First-principles data

Formula & Space group & System & Method & Remark & Result & measured \\
\hline
LiNbO2 & P63/mmc & - & evGW0 & - & calculated band gap 2.61 eV & - \\
Ga$_4$Co$_4$Ho$_3$ & I$\bar{4}$3m, no. 217 & (110) facet, non-spin-polarized & r²SCAN & - & surface energy 1.64 J/m² & - \\
RhBi$_7$Ag$_8$K$_8$Cl$_{40}$ & P$\bar{1}$, no. 2 & (010) facet & r²SCAN & - & surface energy 0.19 J/m² & - \\
SnHg$_2$SiP$_4$ & I$\bar{4}$, no. 82 & - & r²SCAN & - & energy of the cheapest swap of two unlike atoms 0.27 eV & - \\
AlZnHf & Imma, no. 74 & (011) facet & r²SCAN & - & adsorption energy of whole CO2 in r2SCAN -2.52 eV & - \\
In32CP31 & P-43m & - & r2SCAN+rVV10 & - & bulk modulus 71 GPa & - \\
AlCdSbSe & Pca2$_1$, no. 29 & - & r2SCAN+rVV10 & - & shear modulus 22 GPa; Young's modulus 58 GPa & - \\
ZnBaLi$_2$ & R3m, no. 160 & - & rev-vdW-DF2 & - & density 3.18 g/cm³; energy above competing phases 24 meV/atom; states at Fermi level 0.80 per eV per atom & - \\
Pb7Bi4Se13 & C2/m & (11-1) surface & r²SCAN & - & surface energy 0.32 J/m² & - \\
tr6-CaGe$_2$ & - & (10$\bar{1}$1) facet & r2SCAN+rVV10 & - & surface energy 1.03 J/m² & - \\
AgCu$_4$Tb & F$\bar{4}$3m, no. 216 & - & r²SCAN & - & shear modulus 43 GPa; Young's modulus 115 GPa & - \\
YAs15O24 & Pm & - & HSE & - & calculated band gap 3.44 eV & - \\
BaNd2ZnO5 & I4/mcm & - & HSE & without spin-orbit coupling & complexity factor of the electrons in HSE06 1.1; electron mass in HSE06, in the lightest direction 0.58 mₑ; electron mass in HSE06, in the heaviest direction 1.77 mₑ; least vertical distance from the electrons' band to the next, near its edge, in HSE06 0.99 eV; assured complexity factor of the electrons in HSE06 1.1; assured density-of-states mass of the electrons in HSE06 0.82 mₑ & - \\
quartz-type GeO$_2$ & - & - & r²SCAN & - & density 4.26 g/cm³; cohesive energy 4.95 eV/atom & density = 4.228 g/cm³ (α-quartz type, 298 K), cohesive energy = 4.9094 eV per atom (hexagonal, 0 K) \\
GaPd$_4$Si & Pmc2$_1$, no. 26 & (011) facet & r²SCAN & - & surface energy 1.60 J/m² & - \\
Ca$_2$PO$_3$N & Pnma, no. 62 & (010) facet & HSE06, as a correction to r2SCAN & about 1.6 eV less on a face of like energy & ionisation energy by HSE06 6.00 eV; electron affinity by HSE06 0.58 eV & - \\